Computed values

At the MACE-MPA-0 (machine-learned potential) level, rhombohedral TlScF6 [R-3] (remark: doubtful) shows a lowest optical phonon at the zone centre (negative if imaginary) of 12.37 cm⁻¹.
According to SevenNet-0 (machine-learned potential), rhombohedral Bi2S3 (bismuth trisulfide) [R-3c] has a lowest optical phonon at the zone centre (negative if imaginary) of 19.88 cm⁻¹.
At the DFT-PBEsol level, cubic TiMn2Ga [Fm-3m] (+2.4% biaxial strain in (001), no Poisson relaxation) (remark: doubtful) shows a lowest optical phonon at the zone centre (negative if imaginary) of 194.3 cm⁻¹.
According to DFT-HSE06, monoclinic RbKAuAs [P21/m] has a lowest optical phonon at the zone centre (negative if imaginary) of 41.90 cm⁻¹.
According to SevenNet-0 (machine-learned potential), HfPdGa2 [P4/mmm] has a lowest optical phonon at the zone centre (negative if imaginary) of 66.94 cm⁻¹.
According to rVV10, tellurantimony (antimony tritelluride) (sheared by +1.2% between the [1-100] and [11-20] axes) has a lowest optical phonon at the zone centre (negative if imaginary) of 44.87 cm⁻¹.
At the DFT-PBEsol level, triclinic NaS (disodium disulfide) [P-1] shows a lowest optical phonon at the zone centre (negative if imaginary) of 108.5 cm⁻¹, a mean electronic relative permittivity of 3.985 and a long-wavelength refractive index (mean over directions) of 1.996.
At the PET-OMAD-S (machine-learned potential) level, tetragonal In3TiRh4 [P4/mmm] shows a lowest optical phonon at the zone centre (negative if imaginary) of 105.3 cm⁻¹.
According to DFT-r2SCAN, LuAgSSe [R-3m] (+1.5% biaxial strain in the (11-20) plane) has a lowest optical phonon at the zone centre (negative if imaginary) of 44.16 cm⁻¹, a mean electronic relative permittivity of 7.577 and a long-wavelength refractive index (mean over directions) of 2.753.
At the DFT-PBEsol level, cubic LiHfPtIn [F-43m] shows a lowest optical phonon at the zone centre (negative if imaginary) of 138.8 cm⁻¹, a mean electronic relative permittivity of 16.95, a mean lattice thermal conductivity at 300 K of 10.72 W/(m K), a mean lattice thermal conductivity at 300 K with a single isotope of each element of 10.88 W/(m K), a long-wavelength refractive index (mean over directions) of 4.117 and a birefringence (extraordinary less ordinary index) of 0.000.
At the GFN1-xTB (tight binding) level, wurtzite beryllium telluride (at 2 GPa) shows a lowest optical phonon at the zone centre (negative if imaginary) of 86.68 cm⁻¹.
At the PET-OMAD-S (machine-learned potential) level, orthorhombic YSc2GaN4 [Pmmm] shows a lowest optical phonon at the zone centre (negative if imaginary) of -97.52 cm⁻¹.
According to PET-OMat-S (machine-learned potential), V3Ge2Sn [Imm2] (remark: doubtful: it relaxed to a cell whose proportions differ from the given one's by over 8%) has a lowest optical phonon at the zone centre (negative if imaginary) of -43.54 cm⁻¹.
At the N12 level, tetragonal Ti2CuGe [P4/mmm] shows a lowest optical phonon at the zone centre (negative if imaginary) of 126.6 cm⁻¹.
According to DFT-HSE06, tetragonal Sc2NiAl [P4/mmm] has a lowest optical phonon at the zone centre (negative if imaginary) of 99.19 cm⁻¹.
According to PET-MAD-S 1.6 (machine-learned potential), cubic Au3VTe4 [P-43m] has a lowest optical phonon at the zone centre (negative if imaginary) of 25.74 cm⁻¹.
According to SevenNet-0 (machine-learned potential), Ba2ScBiO6 [R-3] (-2% biaxial strain in the (0001) plane) has a lowest optical phonon at the zone centre (negative if imaginary) of -48.65 cm⁻¹.
At the DFT-PBEsol level, triclinic Si4S7O [P1] (in the unit cell of Ge4S7O) shows a lowest optical phonon at the zone centre (negative if imaginary) of 49.91 cm⁻¹.
At the PET-OMat-S (machine-learned potential) level, rhombohedral Al5P3Bi2 [R3m] shows a lowest optical phonon at the zone centre (negative if imaginary) of 29.83 cm⁻¹.
At the DFT-r2SCAN level, Cu2InAlSe4 [I-4] (-0.75% biaxial strain in the (001) plane) shows a lowest optical phonon at the zone centre (negative if imaginary) of 60.00 cm⁻¹.
At the DFT-r2SCAN level, Ti3Cu2 [I4/mmm] (at 8 GPa) shows a lowest optical phonon at the zone centre (negative if imaginary) of 162.8 cm⁻¹.
According to PET-MAD-S 1.6 (machine-learned potential), rhombohedral KAg2AsCl6 [R-3] has a lowest optical phonon at the zone centre (negative if imaginary) of 33.04 cm⁻¹.
According to DFT-r2SCAN, monoclinic Ag2ZnSiO4 [Pc] (uniaxially strained by +1% along [001]) has a lowest optical phonon at the zone centre (negative if imaginary) of 40.74 cm⁻¹.
According to DFT-PBEsol, D023 Pd3In ((100)-plane biaxial strain: +1%) has a lowest optical phonon at the zone centre (negative if imaginary) of 97.21 cm⁻¹.